- low-density a-InGaZnO4 (ρ = 5.53 g/cm³), nearest metal to an H on metal at an O vacancy holding one H (charge +1): LAK on r2SCAN geometries (remark: such values missed their lab check; a learned potential made the glass; some sites include a lasting rearrangement of the glass) size of the quadrupole coupling C_Q of ⁷¹Ga (highest of 14 sites where that is Ga) 30.2 MHz, scatter (1σ) of the size of the quadrupole coupling C_Q of ⁷¹Ga (over 14 sites where that is Ga) 6.6 MHz, size of the quadrupole coupling C_Q of ⁷¹Ga (mean over the 11 sites where it's bonded to 3 O and 1 H) 17.4 MHz, size of the quadrupole coupling C_Q of ⁷¹Ga (mean over the 3 sites where it's bonded to 4 O and 1 H) 17.5 MHz
- amorphous HfO2 (6.7 F nm⁻²), ligand transfer F* + In(CH3)3 → CH3* + InF(CH3)2, which hands CH3 to a top Hf atom (originally bonded to 5 F and 1 O), 1.19 nm² slab cell: ωB97M-V//r2SCAN+rVV10 (remark: r2SCAN+rVV10 missed its lab check on barriers; a higher saddle may lie on the way; a lower path may exist; one patch of a glass that a learned potential made; the barrier may be largely the molecule's release from another site; the ligand ends on another atom; the surface is metastable, as it has a lower form) overall barrier (largest rise from any state to a later one, desorption included) 2.41 eV
- Si42C10O64 model of amorphous silicon oxycarbide containing 9 at.% carbon and no hydrogen, one CH4 molecule, lowest-energy site in one cell, centered 3.44 Å from the nearest atom of the pristine glass, shortest contact H–O 2.61 Å: rev-vdW-DF2 on r2SCAN+rVV10 geometries (remark: not checked against measurements; the glass is a bond-switching model) solution energy (from the free gas, negative if bound) -0.34 eV
- polar orthorhombic (Pca21) HfO2 with Sc on 6.25% of the cation sites, compensating vacancies on 1.56% of the O sites and uncompensated vacancies on 3.12% of the O sites, stress-free, one quasi-random Hf30Sc2O61 cell: r2SCAN+rVV10 mean Bader charge of Sc 2.11 e, mean Bader charge of Hf 2.64 e, mean Bader charge of O -1.37 e
- P at the Σ11 (113)[1-10] symmetric tilt grain boundary of fcc Rh, 1 solute atom per 0.84 nm²: DFT (r2SCAN) (remark: not checked against measurements) free-surface segregation energy from a substitutional site in bulk Rh (negative if bound) (solute at its most stable site on either fracture surface) -2.52 eV
- the reaction Ti(C6H6)2* → Ti(C6H6)* + C6H6* on Si-terminated TiSi(210) (axes b < c < a): optB88-vdW//rev-vdW-DF2 (remark: this method puts whole depositions too far uphill) reaction energy (each species adsorbed separately) -0.79 eV
- Li + Sb system (two neutral atoms in free space), for the lowest-energy unrestricted determinant found: scalar-relativistic r2SCAN net number of unpaired spins (0.1 Å apart) 0.00, net number of unpaired spins (0.125 Å apart) 0.00, net number of unpaired spins (0.15 Å apart) 0.00, net number of unpaired spins (0.2 Å apart) 0.00, net number of unpaired spins (0.25 Å apart) 0.00, net number of unpaired spins (0.3 Å apart) 0.00
- an O vacancy near the interface of amorphous Al2O3 on bixbyite In2O3(001), 1.2 Å into the amorphous Al2O3 from interface 1, total charge 0, reaction: the O vacancy + H2 → 2 H on its cations: r2SCAN + transition-state theory with a kT/h prefactor (remark: one path at one site in one model; an end point may not be fully relaxed; not checked against measurements) log10 of the zero-point-corrected reverse rate per second (at 125 °C) 0.5, log10 of the zero-point-corrected reverse rate per second (at 400 °C) 5.8